{"formula": "LuHTeSe", "sg": "Pm, no. 6", "case": "on the lattice of YHTeSe", "xc": "rVV10", "remark": "without LO-TO splitting", "highest phonon wavenumber at q = 0 (without LO–TO splitting) [cm^-1]": 2243}
{"formula": "Rb2TaNbO6", "sg": "R3m", "xc": "r²SCAN", "remark": "doubtful", "hole effective mass (harmonic mean over directions) [m_e]": 1.792}
{"formula": "InAlCd₄Sr₂Si₂", "sg": "C2, no. 5", "case": "at 0.5 GPa", "xc": "r²SCAN", "d_max from In to its first coordination shell [angstrom]": 3.169, "(V − V_0)/V_0 [%]": -0.931}
{"formula": "Mo₃Ta₄", "sg": "R3̄m, no. 166", "case": "on the lattice of V4Mo3", "xc": "r²SCAN", "mean nearest-neighbor separation [angstrom]": 2.607, "mean Ta-site bond distance (CN = 14) [angstrom]": 2.816}
{"formula": "Nb₂TiBaO₈", "sg": "P3̄m1, no. 164", "case": "+3% uniaxial strain along [11-20], other dimensions held", "xc": "rev-vdW-DF2", "elastic strain energy [meV per atom]": 6.238, "uniaxial stress (tension positive) [GPa]": 3.738}
{"formula": "MoTa₂Hf", "sg": "P4/mmm, no. 123", "xc": "N12", "E_f [eV atom⁻¹]": -0.03}
{"formula": "AlZnTa", "sg": "P4/nmm, no. 129", "xc": "PET-OMat-S (machine-learned potential)", "remark": "without LO-TO splitting", "highest phonon wavenumber at q = 0 (without LO–TO splitting) [cm^-1]": 292}
{"formula": "TaMo2CrN2", "sg": "P4mm", "xc": "GGA-PBEsol", "average volume per atom [A^3/atom]": 11.6}
{"formula": "CaNiZn", "sg": "Imma", "xc": "PET-OMat-S (machine-learned potential)", "remark": "without LO-TO splitting", "highest phonon wavenumber at q = 0 (without LO–TO splitting) [cm^-1]": 218}
{"formula": "Al₄ZnRu₃", "sg": "Pmmm, no. 47", "xc": "GGA-PBEsol", "B_0 [GPa]": 184}
{"formula": "Zr₄YO₉", "sg": "P1, no. 1", "case": "at 2.5 GPa", "xc": "r2SCAN+D3(BJ)", "average volume per atom [A^3/atom]": 12.0}
{"formula": "InAlY₂O₆", "sg": "Cm, no. 8", "xc": "r2SCAN+rVV10", "average volume per atom [A^3/atom]": 12.7}
{"formula": "CaSbAsO₆", "sg": "P312, no. 149", "xc": "GGA-PBEsol", "min. optical phonon freq. at Γ (imag. as negative) [cm^-1]": 153.7, "one-third of the trace of the high-frequency dielectric tensor": 3.672, "mean κ_lat (T = 300 K) [W/mK]": 10.13, "lattice contribution to the thermal conductivity normal to the c axis at 300 K [W/mK]": 12.65, "c-axis component of the lattice thermal conductivity tensor at 300 K [W/mK]": 5.085, "directionally averaged lattice thermal conductivity at 300 K without isotope scattering [W/mK]": 10.21}
{"formula": "TiHfSi", "sg": "Ima2, no. 46", "xc": "HSE06", "remark": "doubtful: it includes the strain energy of another functional's geometry", "energy relative to the P6̄2m phase [meV per atom]": 84.30}
{"formula": "Al₄PAs₂Sb", "sg": "Pmm2, no. 25", "xc": "LDA", "remark": "without LO-TO splitting", "highest phonon wavenumber at q = 0 (without LO–TO splitting) [cm^-1]": 420}
{"formula": "CaBi2O6", "sg": "P-31m", "case": "+0.5% biaxial strain in the (0001) plane", "xc": "GGA-PBEsol", "average volume per atom [A^3/atom]": 14.8}
{"formula": "SrNiAgGa", "sg": "R3m", "xc": "r2SCAN+rVV10", "average volume per atom [A^3/atom]": 21.3}
{"formula": "Ga₂Al₂SbAs₃", "sg": "Pmm2, no. 25", "case": "+1.5% biaxial strain in the (001) plane, other dimensions held", "xc": "MACE-MPA-0+D3(BJ) (machine-learned potential)", "min. optical phonon freq. at Γ (imag. as negative) [cm^-1]": 58.56}
{"formula": "Al₂InP₂As", "sg": "I4̄m2, no. 119", "xc": "MS2", "hole effective mass (harmonic mean over directions) [m_e]": 0.299}
{"formula": "Ca2IrH5", "sg": "I4mm", "xc": "GGA-PBEsol", "remark": "doubtful", "one-third of the trace of the high-frequency dielectric tensor": 7.181, "directionally averaged long-wavelength refractive index": 2.680}
{"formula": "TiClI₃", "sg": "P6₃mc, no. 186", "case": "at 6 GPa", "xc": "HSE06+D3", "lattice parameter a [angstrom]": 7.628, "unit cell dimension c [angstrom]": 6.086, "calculated density [g/cc]": 5.026, "mean nearest-neighbor separation [angstrom]": 2.352, "minimum distance from Cl to its nearest neighbors [angstrom]": 2.159, "d_max from Cl to its first coordination shell [angstrom]": 2.159}
{"formula": "rock-salt CaO", "sg": "Fm-3m", "case": "+1.6% uniaxial strain along [110], other dimensions held", "xc": "GGA-PBEsol", "elastic strain energy [meV per atom]": 2.082, "uniaxial stress (tension positive) [GPa]": 3.377}
{"formula": "AuZr", "sg": "P4/nmm, no. 129", "xc": "PET-OMAD-S (machine-learned potential)", "average volume per atom [A^3/atom]": 19.3}
{"formula": "SbGaAlAs₃", "sg": "C222₁, no. 20", "xc": "r²SCAN", "E_f [eV atom⁻¹]": -0.13}
{"formula": "BiGaCu₂O₆", "sg": "R3, no. 146", "xc": "HSE06", "average volume per atom [A^3/atom]": 10.8}
{"formula": "W₂TaHfSi₂", "sg": "Fmm2, no. 42", "xc": "MS-B86bl", "E_f [eV atom⁻¹]": -0.33}
{"formula": "Al₂Se₅", "sg": "I4/m, no. 87", "xc": "r2SCAN+D4", "CBM effective mass [m_e]": 0.65}
{"formula": "ScO2", "sg": "C2/m", "xc": "DD-r2SCANH", "computed minimum direct energy gap [eV]": 6.310}
{"formula": "PtSnTi₂S₈", "sg": "P3m1, no. 156", "xc": "rVV10", "VRH shear modulus G [GPa]": 25.15, "E_VRH [GPa]": 63.14, "elastic stiffness c11 [GPa]": 140.4, "elastic stiffness c12 [GPa]": 37.15, "elastic stiffness c13 [GPa]": 17.63, "elastic stiffness c33 [GPa]": 39.54}
{"formula": "MoPdNi2Ge2", "sg": "P4mm", "xc": "r²SCAN", "average volume per atom [A^3/atom]": 13.5}
{"formula": "GeInSbSe", "sg": "P3m1, no. 156", "xc": "HSE06+D3(BJ)", "E_f [eV atom⁻¹]": -0.22}
{"formula": "AlIn₃P₂As₂", "sg": "Amm2, no. 38", "xc": "PET-MAD-S 1.6 (machine-learned potential)", "remark": "without LO-TO splitting", "highest phonon wavenumber at q = 0 (without LO–TO splitting) [cm^-1]": 356}